Computed values

compound	system	method	remark	initial-state O 1s binding-energy shift (relative to its element's mean in the defect-free film) [eV]	initial-state O 1s binding-energy shift (relative to the same atom without the defect) [eV]
InGaZnO$_4$ in the amorphous phase	O atom (bonded to 1 In and 3 Zn; 2.68 Å from the defect) at an O vacancy (charge +2; the missing O was bonded to 1 In and 3 Zn; nearest metals Zn at 2.0 Å, In at 2.2 Å, Zn at 2.4 Å, Zn at 2.7 Å and Zn at 3.3 Å)	r2SCAN meta-GGA	not checked against measurements; a learned potential made the glass; includes a lasting rearrangement of the glass; without the cell's charged background, about 0.2 eV higher per unit of positive charge; with the core hole its sign may differ	0.07	0.31